DFT results

monoclinic Pb3(PO4)2 [C2/c] was studied in r2SCAN+rVV10, where its calculated min. direct gap equals 4.20 eV and its calculated E<sub>g</sub> (with SOC) equals 3.61 eV.
Gd<sub>4</sub>Zr<sub>3</sub>O<sub>12</sub> [P1] was studied in r²SCAN, where its elastic stiffness constant C<sub>44</sub> equals 74.9 GPa, its elastic stiffness constant C<sub>55</sub> equals 89.1 GPa, its elastic stiffness constant C<sub>66</sub> equals 82.3 GPa, its elastic stiffness constant C<sub>14</sub> equals -7.2 GPa, its elastic stiffness constant C<sub>15</sub> equals -0.6 GPa and its elastic stiffness constant C<sub>16</sub> equals 0.4 GPa.
Within r²SCAN, V2Ru3Pt3 [Pmmm] is found to have an elastic stiffness constant C<sub>44</sub> of 227 GPa, an elastic stiffness constant C<sub>55</sub> of 235 GPa and an elastic stiffness constant C<sub>66</sub> of 217 GPa.
TiGaAl [I4<sub>1</sub>/amd] was studied in r²SCAN, where its average interband ε₂ between 800 and 2500 nm equals 39.
Within r²SCAN, La<sub>5</sub>InAl<sub>2</sub> [I4/mcm] is found to have a La-5d N(E<sub>F</sub>) per eV per La atom of 0.77, a La-4f N(E<sub>F</sub>) per eV per La atom of 0.083, an In-5s N(E<sub>F</sub>) per eV per In atom of 0.016, an In-5p N(E<sub>F</sub>) per eV per In atom of 0.63 and an Al-3p N(E<sub>F</sub>) per eV per Al atom of 0.49.
Within r²SCAN, Nb3MoRu [Cmcm] (remark: metallic, and in good metals electrons carry most of the heat) is found to have a ratio of bulk modulus to shear modulus of 2.32, a longitudinal sound velocity v<sub>L</sub> of 6.12 km/s, a transverse sound velocity of 3.20 km/s, an average elastic wave velocity v<sub>m</sub> of 3.58 km/s, a θ<sub>Debye</sub> of 419 K and a κ<sub>L</sub>,min of 1.1 W/(m K).
Within r²SCAN, CaAl<sub>4</sub> [I4/mmm] is found to have a mean Ca Bader volume of 15.2 Å^3 and a mean Al Bader volume of 21.5 Å^3.
Within r²SCAN, CaGa<sub>2</sub>Ge<sub>2</sub> [P-3m1] is found to have a reflectance (λ = 450 nm) of 58 %, a reflectance (λ = 550 nm) of 50 %, a reflectance (λ = 633 nm) of 50 % and a reflectance (λ = 650 nm) of 50 %.
Within r²SCAN, CaCr<sub>4</sub>C<sub>4</sub> [I4/m] is found to have a distance between the nearest chromium and carbon atoms of 1.89 Å and a distance between the nearest calcium and carbon atoms of 2.66 Å.
Ce<sub>3</sub>Pr<sub>5</sub>N<sub>8</sub> [R-3m] was studied in r²SCAN, where its distance between the nearest cerium and nitrogen atoms equals 2.52 Å and its distance between the nearest praseodymium and nitrogen atoms equals 2.58 Å.
TiCoPtGa [F-43m] was studied in r²SCAN, where its G equals 72.8 GPa, its Young modulus equals 194 GPa, its Poisson ratio equals 0.33, its ρ<sub>calc</sub> equals 11 g/cm3, its inverse volume compressibility equals 190 GPa and its universal anisotropic index equals 2.1.
Within HSE06, Ca<sub>5</sub>SnTe<sub>6</sub> [C2/m] is found to have a calculated bandgap energy of 2.27 eV.
Y2RhIr4Ge3 [P-4m2] was studied in r²SCAN, where its distance between the nearest iridium and germanium atoms equals 2.39 Å, its distance between the nearest rhodium and iridium atoms equals 2.51 Å and its distance between the nearest yttrium and germanium atoms equals 3.15 Å.
Within r²SCAN, PrNi<sub>2</sub>Sb<sub>2</sub> [I4/mmm] is found to have a bulk resistivity times mean free path along the axis where the product is largest of 18.3 ×10⁻¹⁶ Ω m².
Within r²SCAN, ErCmS<sub>3</sub> [Cmcm] is found to have an electron effective mass along [100] of 0.41 m0, an electron effective mass along [010] of 0.73 m0 and an electron effective mass along [001] of 0.76 m0.
Rb3Sc3ZrSe8 [R-3m] was studied in r2SCAN+rVV10, where its average volume per atom equals 28.4 Å³ per atom.